DFT results

According to r2SCAN-D4//ωB97X-D3(BJ), the gas-phase ion-pair formation e⁻ + PtOCl2 → PtCl2⁺ + O⁻ + e⁻ (remark: not checked against measurements; a ground state's spin is unsure) has an Eth (thermochemical, 0 K) of 11.89 eV. According to r2SCAN ΔSCF, a Zn atom (with a share of the trapped electrons; neighbours O at 2.02, 2.04 and 2.11 Å; nearest metal In at 2.65 Å; 3.28 Å from the defect) at interstitial H (charge -1; as a hydroxyl; nearest metals In at 2.5 Å, Zn at 2.6 Å, In at 2.7 Å, In at 2.9 Å and In at 2.9 Å) in amorphous indium zinc oxide with an atomic In:Zn ratio of 2:1 (remark: not checked against measurements; a learned potential made the glass; it may ionize in a larger cell; metals trap two of the electrons, and in HSE06 such forms are almost never as stable as charge +1; includes a lasting rearrangement of the glass; without the cell's charged background, about 0.2 eV higher per unit of positive charge) has a XPS chemical shift ΔEb of the Zn 2p level relative to its mean in the defect-free film of 0.04 eV. At the rev-vdW-DF2//r2SCAN+rVV10 level, the reaction Hf(NMe2)4 → Hf(NMe2)3* + NMe2* (Hf(NMe2)4 = tetrakis(dimethylamido)hafnium) at a full inhibitor layer of ethanethiol (bound by EtSH → C2H5S* + ½ H2; 6.3 per nm²), less one molecule per cell, on bare ruthenium(0001) (1.57 nm² periodic slab model) (remark: not checked against measurements; a structure isn't fully relaxed; from a constrained structure, not a true saddle; the inhibitors move aside, over an unknown barrier) shows a transition-state energy relative to the separated reactants of 3.03 eV, an energy barrier with respect to the adsorbed state of 3.58 eV and a change in transition-state energy on inhibition, inhibited minus uninhibited, most favourable site on each surface of 5.59 eV. According to PBEsol + Landauer transport, the asymmetric 52.2° grain boundary (3 -4 0)/(2 -11 10) (Σ75) in CsCl-type OsAl (remark: the same calculation in r2SCAN missed its lab check on pure metals' clean boundaries; may not be converged) has an ASR (area-specific resistance) of 1.24 fΩ m², a ⟨R⟩ for electrons impinging from the (3 4̄ 0) grain of 62.9 %, a ⟨R⟩ for electrons impinging from the (2 1̄1 10) grain of 63.2 % and a Landauer G/A of 0.5072 ×10¹⁵ S/m². At the ωB97M-V//ωB97X-D3(BJ) level, the RhF₃ + F⁺ + 2e⁻ channel in the electron ionization of gas-phase RhF₄ (remark: not checked against measurements) shows an Eth (thermochemical, 0 K) of 19.97 eV. At the HSE06 hybrid DFT level, V_O + H near the interface of a-SiO₂ on a-InGaZnO₄ (d_int = 0.8 Å (in a-InGaZnO₄, from interface #1)) (remark: one site in one model; a lower structure may be missing; the passivant doesn't stay bonded at the defect; includes a wider rearrangement of the stack; not checked against measurements) shows an E_bind (> 0 if bound) relative to interstitial H 4.1 Å into amorphous SiO₂, EF at VBM (a-InGaZnO₄) of 1.12 eV and an Eb(H) referenced to H interstitial 4.1 Å inside a-SiO₂, bound > 0, EF = EC of a-InGaZnO₄ of 1.12 eV. According to LAK on r2SCAN geometries, an O atom (bonded to 1 In and 3 Zn; 3.80 Å from the defect) at interstitial H (charge -1; as H on metal; nearest metals Zn at 1.6 Å, Zn at 1.8 Å, In at 2.2 Å, Zn at 2.6 Å and Zn at 3.4 Å) in amorphous In-Zn oxide (In:Zn = 1:3) (remark: such values missed their lab check; a learned potential made the glass; usually not the lowest form at this charge; includes a lasting rearrangement of the glass) has a ¹⁷O C_Q of 3.97 MHz. According to a mean-field microkinetic model on r2SCAN+rVV10//rev-vdW-DF2 (worse than guessing on published processes), thermal ALD of IrSi on Si-terminated IrSi(011) (axes b < a < c) from Ir(acac)(CO)2, then SiHCl3, then H2 (doses: 10 Pa for 2 s then 100 Pa for 10 s then 100 Pa for 10 s, with 5 s purges, acac: acetylacetonate) (remark: this model missed its lab check; growth from the precursor alone may be false; the precursor already loosens a ligand as it lands; the model has no sink for the precursor's carbon, so any that stays limits growth; saturation is unsure, as dense layers rebuild the surface; self-limited growth, off the film's composition) has a net growth per cycle (GPC) of Ir at 400 °C of 16 atoms/nm² and a net growth per cycle (GPC) of Si at 400 °C of 2.0 atoms/nm². According to r2SCAN + harmonic transition-state theory, Fᵢ migration in tantalum nitride (P6̄m2, no. 187) (along [001], the fastest diffusion direction, p(HF) = p(H₂) = 1 bar, assuming a dilute solution and no compound formation) (remark: not checked against measurements; a lower path may have been missed) has a log10 permeability in atoms/(m·s) at 100 °C of -83.7, a log10 permeability in atoms/(m·s) at 400 °C of -38.6 and a log10 permeability in atoms/(m·s) at 800 °C of -17.6. According to r2SCAN+rVV10, Pca2₁ ZrO₂:N (3.12% anion-site substitution, 1.56% of O sites vacant for charge compensation) (zero external stress, Zr₃₂O₆₁N₂ periodic cell, one domain, index 1 for the long axis and 3 for the polar axis, pointing along P relative to fluorite) (remark: not checked against measurements) has a piezo coefficient d33 of -1.7 pm/V, a piezo coefficient d31 of -1.8 pm/V, a piezo coefficient d32 of -3.0 pm/V, a piezo coefficient d15 of -2.2 pm/V, a piezo coefficient d24 of 8.6 pm/V and a piezoelectric strain coefficient d33,f of a laterally clamped film, along c of -3.25 pm/V. At the HSE06//r2SCAN+rVV10 level, MgO(100), starting from the clean surface, with 5.7 O per nm² each exchanged for 2 F (in-plane supercell area: 1.41 nm2) (remark: a rebuilt layer, which a real surface needn't reach) shows a vacuum-level shift ΔE_vac from the unmodified surface, with the slab-interior potential as reference of -0.11 eV. According to transition-state theory on rev-vdW-DF2//r2SCAN+rVV10, the reaction [C4H8O]H* + Ru(EtCp)2 → [C4H8O]Ru(EtCp)* + EtCpH (Ru(EtCp)2 = bis(ethylcyclopentadienyl)ruthenium) at a full inhibitor layer of butanal (bound by butanal + H* → C4H9O*; 3.0 per nm²), less one molecule per cell, on hydroxylated monoclinic ZrO2(-111), with 4.5 bridging OH per nm² (1.33 nm² cell, gas at 10 Pa) (remark: not checked against measurements; an unconfirmed saddle; the separated products may be too high; with estimated vibrations) has a lg(r_net / s⁻¹) per site, competing pathways excluded, T = 150 °C of -22.0, a lg(r_net / s⁻¹) per site, competing pathways excluded, T = 250 °C of -18.2 and a lg(r_net / s⁻¹) per site, competing pathways excluded, T = 350 °C of -15.5. According to scalar-relativistic Hartree-Fock, an isolated pair of neutral Ni and Cd atoms (lowest electronic state found, relative to the separate atoms) (remark: not checked against measurements) has an E_int at R = 0.7 Å of 612.2 eV, an E_int at R = 0.8 Å of 371.5 eV, an E_int at R = 0.9 Å of 236.0 eV, an E_int at R = 1 Å of 152.7 eV, an E_int at R = 1.1 Å of 99.96 eV and an E_int at R = 1.2 Å of 66.36 eV. According to scalar-relativistic Hartree-Fock, an isolated pair of neutral Sb and Hg atoms (lowest electronic state found, head-on collision, by centre-of-mass energy) (remark: not checked against measurements) has a distance of closest approach at 1000 eV of 0.774 angstrom and a distance of closest approach at 3000 eV of 0.569 angstrom. At the HSE06 on r2SCAN geometries level, a Zn atom (bonded to 4 O at 1.88 to 2.05 Å) in a-InGaZnO (In:Ga:Zn = 1:3:2) (quenched structure 4, no defects) (remark: such values missed their lab check; a learned potential made the glass) shows a ⁶⁷Zn quadrupole coupling C_Q (eQV_zz/h) of -21.7 MHz. According to LAK, Pt₃Tl₂ (P6₃/mmc, no. 194) (after r2SCAN structural relaxation) has a ρλ along the a axis at constant λ of 64.3 ×10⁻¹⁶ Ω m², a (ρ₀λ)_c, constant mean free path of 74.3 ×10⁻¹⁶ Ω m² and a ρλ (constant λ, from direction-averaged σ) of 67.3 ×10⁻¹⁶ Ω m². At the transition-state theory on ωB97M-V//r2SCAN+rVV10 level, the reaction C3H4F3S* + H* → CF3C2H4SH at a full inhibitor layer of CF3C2H4SH (bound by CF3C2H4SH + OH* → C3H4SF3* + H2O; 2.7 per nm²) on amorphous Al2O3 with 7.2 OH per nm² (1.11 nm² cell) (remark: r2SCAN+rVV10 missed its lab check on layers' densities and losses; one patch of a glass that a learned potential made; the slab has a lower form) shows an Arrhenius Ea of the forward reaction at 250 °C of 0.25 eV, a log10[k₊ (s⁻¹)] for the forward reaction at 250 °C of 10.5, a log10 of the reverse rate constant in s⁻¹ at 250 °C of 12.1, an Ea,des of the gaseous product at 250 °C (Arrhenius) of 0.82 eV and a log10 of the desorption rate constant of the gaseous product in s⁻¹ at 250 °C of 10.6. At the scalar-relativistic Hartree-Fock level, a neutral Os atom interacting with a neutral Pb atom in vacuum (lowest potential curve found, separated-atom asymptote set to zero) (remark: not checked against measurements) shows an E_int at R = 0.45 Å of 8156.7 eV, an E_int at R = 0.5 Å of 5652.3 eV, an E_int at R = 0.6 Å of 2938.4 eV, an E_int at R = 0.7 Å of 1647.6 eV, an E_int at R = 0.8 Å of 965.6 eV and an E_int at R = 0.9 Å of 586.5 eV. According to r2SCAN+rVV10, BuSH adsorbed on bare Ge(100), with buckled dimers (p(2×2)) (coverage 0.78 per nm², intact) has a Q_Bader(adsorbate), net of 0.13 e and a shift in the local vacuum level above the surface upon adsorption of -0.70 eV. According to PBE0-D4//rev-vdW-DF2, gaseous ZnC8H19NO in the saturated vapor over solid Zn2(C6H14NO)2(Et)2 (C6H14NO has SMILES CC([O-])CCN(C)C) (molecular crystal, SG P1̄, 2 f.u./primitive cell) (remark: the same calculation in rev-vdW-DF2 missed its lab check on differences between like compounds; melting and decomposition are ignored; this method overstates metal-organics' vapor pressures, on average over tenfold; the volume may be wrong, to judge by measurements) has a mole fraction in the saturated vapor at a total pressure of 1 Torr of 1.4e-05. At the LAK on r2SCAN geometries level, N-site-doped GaN (P63mc, [S]/([S]+[N]) = 2.78%, N_S = 1.2×10²¹ cm⁻³) (periodic neutral impurities, r2SCAN lattice of the undoped host, spin-orbit coupling neglected) (remark: not checked against measurements) shows a band velocity renormalization v/v_undoped at the Fermi surface (corrected for Brillouin-zone folding) of 0.99, an unfolded spectral weight at the Fermi level of 96 %, a site-projected band weight on S (Fermi surface) of 0.8 % and a projection of the pristine host band onto the atom the dopant replaces, at the Fermi surface of 1.7 %. At the LAK on r2SCAN geometries level, an O atom (bonded to 2 Ga and 1 Zn; 3.16 Å from the defect) at an O vacancy holding two H (charge 0; as two H on metals; the missing O was bonded to 1 In, 1 Ga and 1 Zn; nearest metals Ga at 2.2 Å, Zn at 2.2 Å, In at 2.3 Å, Zn at 3.3 Å and Zn at 3.5 Å) in a-InGaZnO (In:Ga:Zn = 1:3:6) (remark: such values missed their lab check; a learned potential made the glass) shows a ¹⁷O C_Q of 4.50 MHz. According to r2SCAN+rVV10, Ruddlesden-Popper-type Sr₂TiO₄ ((001) film at -3% biaxial strain, space group Cmce) (remark: not checked against measurements) has a CN_eff(Ti) of 5.8, a maximum atomic displacement of Ti relative to its ideal position of 0.00 angstrom and a maximum atomic displacement of O relative to its ideal position of 0.17 angstrom. According to rev-vdW-DF2, MeSH adsorbed on bare W(110) (0.88 intact molecules per nm²) (remark: at best metastable, as a reacted form is lower in r2SCAN+rVV10) has a shortest bond from adsorbate S to surface W of 2.44 angstrom. According to optB88-vdW//rev-vdW-DF2, the elementary step CH₂CHCC* → CHCHCC* + H* at the Al/Ir-terminated (110) surface of IrAl (remark: the same calculation in rev-vdW-DF2 missed its lab check) has an energy barrier for the surface reaction from the adsorbed initial state of 0.47 eV. At the PBE0-D3(BJ)/SMD//B3LYP-D4 with 12 explicit outer waters level, the acid dissociation [Cu(C₂H₇NO)(H₂O)]⁺ ⇌ [Cu(C₂H₇NO)(OH)] + H⁺ in water (ligand, in any protonation state: ethanolamine) (remark: the same calculation in ωB97M-V/SMD missed its lab check; the method's mean absolute error on like measurements is 2.2 log units) shows a dissociation constant (pKa, 25 °C) of 4.7. According to PBE0-D3(BJ)//ωB97X-D3(BJ), the gas-phase dissociative ionization e⁻ + Cu(acac)2 → Cu(acac)⁺ + acac + 2 e⁻ (acac: acetylacetonato) (remark: not checked against measurements) has an Eth (thermochemical, 0 K) of 10.65 eV. According to ωB97X-D3(BJ), gaseous AlBr3(NCMe) (name: (acetonitrile)tribromoaluminium) has a charge on the Al atom from Hirshfeld population analysis (HPA) of 0.35 e, a Hirshfeld charge on each Br atom of -0.23 e and a Hirshfeld charge on the acetonitrile ligand of 0.33 e. At the HSE06 on r2SCAN geometries level, an In atom (neighbours O at 2.10, 2.12, 2.13, 2.19 and 2.21 Å; nearest metal Zn at 2.97 Å; 4.06 Å from the defect) at an O vacancy (charge +1; the missing O was bonded to 1 In, 1 Ga and 2 Zn; nearest metals Ga at 1.9 Å, In at 2.0 Å, Zn at 2.0 Å, Zn at 2.8 Å and Zn at 2.9 Å) in a-InGaZnO (In:Ga:Zn = 5:1:6) (remark: a learned potential made the glass; it may ionize in a larger cell; this form is never the stable one in HSE06) shows a s-orbital spin population in the atom's PAW sphere of 0.003 electrons, a l = 1 projected spin population in the atom's PAW augmentation sphere of 0.001 electrons and a nd↑ − nd↓ in the atom's PAW sphere of 0.000 electrons. According to DD-PBE0, low-density amorphous InGaZnO₄ (mass density 5.53 g/cm³) containing an O_i defect (at a site where it rests at charge 0 as a peroxide ion, with O bonded to Zn at 2.06 Å, Ga at 2.23 Å, In at 2.43 Å, and O bonded to Zn at 2.03 Å, In at 2.19 Å) (remark: a learned potential made the glass; not checked against measurements, and a related check on crystals missed; one site in one model) has a transition level ε(0/2-) measured down from the CBM of 1.39 eV and a transition level ε(0/2-) measured from the VBM of 2.39 eV. According to B2GP-PLYP-D3(BJ)//ωB97X-D3(BJ), the gas-phase ion-pair formation e⁻ + AlMe(OMe)2 → AlMe(OMe)⁺ + OCH3⁻ + e⁻ (remark: not checked against measurements) has an Eth (thermochemical, 0 K) of 9.75 eV. At the r2SCAN meta-GGA level, yttrium on an indium site at an antiphase domain boundary lying on (110) in indium phosphide (F4̄3m, no. 216) (after a lateral shift from the ideal structure, charge state 0) (remark: not checked against measurements; the reference site may not be converged) shows a segregation energy at the site closest to the fault plane (negative = bound) of 0.858 eV and a minimum segregation energy among sites near the fault, negative if attractive of -0.123 eV.